Computed values

According to LAK with a full core hole on r2SCAN geometries, an O atom (of a hydroxyl; neighbours Ga at 1.98 Å (which has 5 O), In at 2.32 Å (5 O), In at 2.34 Å (5 O); H at 0.986 Å; 0.99 Å from the defect) at interstitial H (charge +1; as a hydroxyl; nearest metals Ga at 2.4 Å, In at 2.7 Å, In at 2.8 Å, Ga at 2.9 Å and Zn at 3.0 Å) in amorphous multicomponent oxide with In, Ga and Zn cations in a mole ratio of 2:1:1 (broadening = 1 eV, energy calibrated to expt. ZnO peak) (remark: not checked against measurements; a learned potential made the glass) has an oxygen K-edge photoabsorption cross section at peak 1 of 3 of 1.27 Mb, an O K-edge absorption cross section at the 2nd of 3 peaks of 1.43 Mb and an oxygen K-edge X-ray absorption cross section at peak 3 of 3 of 0.34 Mb.
At the harmonic transition-state theory on rev-vdW-DF2 level, the reaction Sc(Me-amd)Cp2* → Sc(CH3NC(CH3)NCH2)Cp2* + H* on Al/Sc-terminated Al3Sc(111) precovered with 6.9 CH3 per nm² (2.03 nm² cell, Me-amd: N,N'-dimethylacetamidinate) (remark: this method missed its lab check on clean surfaces' barriers; may be too fast, as any rise to the separated fragments isn't counted) shows a log10 k_fwd (s⁻¹) at 200 °C of -5.0, a log10 k_fwd (s⁻¹) at 300 °C of -2.0, a log10 k_fwd (s⁻¹) at 400 °C of 0.1 and a log10(sr) at 300 °C, with sr the reactive sticking coefficient without blocking by the layer of -15.5.
At the HSE06 level, a Si atom (bonded to 1 O at 1.68 Å and 3 Si at 2.36 to 2.38 Å; 1.9 Å from the defect's centre; 2.6 Å into the Si from the interface) at a regular Si-Si bond with added Cl (charge 0; spin moment 1 μB; 1.0 Å into the Si from the interface) in a stack of model 2 of the SiO2/Si(001) interface (remark: one small model of the interface; the named bond stays whole, and another breaks) shows a Si IAO charge (ground state) of 0.47 e.
At the RPBE//rev-vdW-DF2 level, the H-loss step SiH3Cl* → SiH2Cl* + H* on the ScSi(010) slab (Sc/Si-terminated, bulk cell edges c < a < b) (remark: a lower path, on which other bonds change too, may exist; it probably has a faster way to split; only an estimate, as no saddle converged) shows an activation barrier relative to the adsorbed reactant of 0.49 eV and a transition-state energy referenced to the vapour-phase reactant of -0.14 eV.
According to RPBE on r2SCAN geometries, an interstitial manganese atom in niobium boride NbB2 [P6/mmm] (remark: not checked against measurements; it pushes an atom of B off its site) has an E_sol(Mn) vs. bulk Mn of 5.56 eV.
At the PBEsol ΔSCF on r2SCAN geometries level, substitutional rhenium on the titanium site in tetragonal SrTiO3 (charge +3, atom: Ti with 6 O at 1.92 to 2.00 Å, 5.5 Å from the defect) (remark: such values missed their lab check, which had only other elements) shows a ΔBE(Ti 2p) vs. defect-free bulk of 0.10 eV.
According to r2SCAN+rVV10 on r2SCAN geometries, the recoil ejection of HfF from the surface of rearranged form of amorphous HfO2 with F, then modified (added HF: 1.7 per nm²) (HfF kicked collectively along the outward normal, 4 Hf–F + 1 Hf–O bonds to the surface, Hf depth 1.84 Å below the top atom, cell area 1.19 nm², 0 K) (remark: not checked against measurements; a learned potential made the glass) has an unrelaxed removal energy of neutral HfF (all atoms fixed) of 20.59 eV.
At the HSE06 level, substitutional titanium on the aluminum site in cubic AlAs (lowest-energy configuration for each charge state) (remark: not checked against measurements) shows a P_min (q = 0), lowest principal value of the elastic dipole tensor Pij (P > 0 for expansion) of 2.3 eV, a median of the three elastic dipole tensor eigenvalues for the defect with charge 0 (positive when the crystal tends to expand) of 2.3 eV and a highest principal component of the elastic dipole tensor, P_max (charge state 0, positive for expansion of the host) of 3.7 eV.
According to RPBE//rev-vdW-DF2, O(ads) on Ru(10-15) predosed with O to 8.9 atoms per nm² (A = 1.35 nm²) (remark: the same calculation in rev-vdW-DF2 missed its lab check on clean surfaces; the layer rearranges into a higher form than its reference, and a lower one may exist; the search may have missed a lower arrangement of the layer) has a ΔE_form (ref. H2O(g) and H2(g)) of 0.99 eV.
At the rev-vdW-DF2 level, the band of the Zr-O stretch of OH bonded to Zr (one mode per cell) at the reacting site after the step Zr-O-H* + Hf(NMe2)4 → Zr-O-Hf(NMe2)3* + HNMe2 (earlier: ZrCl4 binds at O-H and loses Cl as HCl, then H2O replaces the grafted group's Cl with OH, releasing HCl (three times)) on α-cristobalite SiO2(101) with a single-silanol density of 4.9 nm⁻² (simulation cell of 1.6 nm²) (remark: such values missed their lab check in r2SCAN+rVV10; the product may have lower forms; less sure, as it couples to atoms that were held) shows a harmonic frequency of 610 1/cm.
At the vdW-DF2 level, (benzene)(1,3-cyclohexadiene)ruthenium adsorbed on bare Mo(110) (undissociated, 0.89 molecules/nm²) (remark: partly dissociated, with a bond stretched by over 18%) shows a length of the shortest adsorbate-to-surface Ru-Mo bond of 2.40 Å.
According to rev-vdW-DF2, CH3NC(CH2)NCH3 adsorbed on θ-CuAl2(101) (Al/Cu-terminated) (remark: this method missed its lab check) has an E_f [CH4(g)/NH3(g)/H2(g) reference] of 3.63 eV.
According to r2SCAN+rVV10, 4-atom Zn cluster on the Ta(110) surface (no reaction with the surface) (remark: this method missed its lab check) has an E(heaped or upright) − E(flat-lying) of 1.07 eV.
At the ωB97X-V level, the product complex of the gas-phase ligand exchange Mo(N(CH3)2)4 + AlCl3 → Mo(N(CH3)2)3Cl + Al(N(CH3)2)Cl2 (singlet) (remark: spin-contaminated) shows a d(N–Al) of the additional bond between the reactants of 1.90 Å, a Mayer bond order of the additional N–Al bond between the two reactants of 0.70, a Hirshfeld charge of the first reactant fragment of 0.36 e and a magnitude of the net spin population on the first reactant's atoms of 0.01.
At the HISS level, interstitial oxygen close to the interface of amorphous Al2O3 with the (001) face of In2O3 in the bixbyite structure (7.5 Å into the bixbyite In2O3 from interface 1, bonded to 1 In + 2 O at charge +2, bonded to 4 In at charge -2) (remark: one site in one model; the defect moves or rebonds away from this site; its depth differs with its charge; the same calculation in HSE06 missed its lab check) shows a Hubbard U of the defect level, U_eff, with q = 0 as the middle charge state of 1.99 eV and a Hubbard U of the defect level, U_eff, with q = -1 as the middle charge state of -1.11 eV.
According to r2SCAN+rVV10, the reaction N-H* + P(NMe2)3 → N-P(NMe2)2* + HNMe2 (first ligand exchange) on β-Si3N4(0001) with 6.0 NH2 and 6.0 NH per nm² (1.50 nm² cell) (remark: this method missed its lab check on barriers) has an activation energy from the adsorbed state of 1.91 eV, a TS energy relative to isolated reactants of 1.24 eV, a transition-state energy relative to the adsorbed products of 2.16 eV and an overall energy barrier including desorption (largest rise from any state to a subsequent one) of 1.91 eV.
According to HSE06, an interstitial chromium atom in zinc blende Si0.5Ge0.5 [F-43m] (an ordered alloy, charge +1, spin 5/2, about Td symmetry, nucleus: Si with 4 Ge at 2.39 to 2.47 Å and 1 Cr at 2.51 Å, 2.51 Å from the atom with the most spin, mean of 4 alike) has a Voronoi spin population of the atom of 0.074 electrons, an integrated s spin density inside the atomic PAW sphere of -0.005 electrons, a l = 1 component of the spin population in the atom's PAW sphere of 0.010 electrons and a d contribution to the site's PAW-sphere spin magnetisation of 0.009 electrons.
At the rev-vdW-DF2 level, the band of the bend of OH bonded to Hf and Si (2 modes per cell) at the reacting site after the step O-H* + HfCl4 → O-HfCl3* + HCl on 4H-SiC(0001) slab with one OH adsorbed on every first-layer Si atom (simulation cell of 1.0 nm²) (remark: an idealized termination; the product may have lower forms) shows a harmonic vibrational frequency (intensity-weighted average) of 1092 1/cm.
According to rev-vdW-DF2, atomic O on the Si/Ti-terminated C54-TiSi2(131) surface (axes a < b < c, the most weakly bound atom of an adsorbed layer of 5.4 O atoms/nm² (4 per cell), with the others left on the surface, most stable site) has a h_O above the clean-surface top atomic plane of 1.22 Å, a r(O–nearest Si) of 1.67 Å, a r(O–nearest Ti) of 1.89 Å, a distance from O to its nearest O neighbor in the adlayer of 2.83 Å and a Bader net atomic charge Q(O) of -1.34 e.
According to HSE06, Sb on C's site in Si2CN4 [Aea2] (remark: the host's gap may be too narrow; this method missed its lab check) has a charge-state transition level (-1/0) referenced to the VBM of 1.96 eV and a charge-state transition level (-1/0) under the CBM of 3.82 eV.
At the HSE06//r2SCAN+rVV10 level, F-containing a-Al2O3 with 5.4 HF/nm² adsorbed (rearranged structure) (cell area 1.11 nm²) (remark: a rebuilt layer, which a real surface needn't reach; one patch of a glass that a learned potential made) shows an E_vac(modified) − E_vac(unmodified), each relative to the potential deep in the slab of -1.05 eV.
According to r2SCAN+rVV10//rev-vdW-DF2, the reaction Ir(CH2CHCH2)(CH2CCH2)* → Ir(CH2CHCH2)* + CH2CCH2* on Si-terminated IrSi(011) (axes b < a < c) precovered with 15.3 Si per nm² (A = 1.57 nm²) (remark: the same calculation in rev-vdW-DF2 missed its lab check on clean surfaces' barriers; the saddle has no imaginary mode on a rigid slab; the surface itself rearranges; the layer is metastable; the saddle is mainly another motion than the bond's breaking; it binds differently on the clean surface) has a coverage-induced shift of the transition-state energy from its clean-surface value, both relative to the gas phase of -0.10 eV.
At the r2SCAN+rVV10 level, Hf0.5Zr0.5O2:Ba,Nb (6.25 and 12.5 cat%, respectively) in the monoclinic P21/c phase (zero pressure, one Hf13Zr13Nb4Ba2O64 SQS) (remark: the monoclinic phase is strongly distorted) shows a monoclinic angle of 98.2 ° and a cell volume divided by the number of cation sites of 35.90 Å3.
According to RPBE//rev-vdW-DF2, the reaction NiCp2(g) + 43/2 O3(g) → Ni(s) + 10 CO2(g) + 7/2 H2(g) + 43/2 O2(g) + 3/2 H2O(g) (remark: this method missed its lab check, putting depositions too far uphill) has a reaction energy (electronic) of -76.34 eV, a free energy change of the reaction at 200 °C, 1 bar of each gas of -85.69 eV, a free energy change of the reaction at 300 °C, 1 bar of each gas of -87.61 eV and a free energy change of the reaction at 400 °C, 1 bar of each gas of -89.49 eV.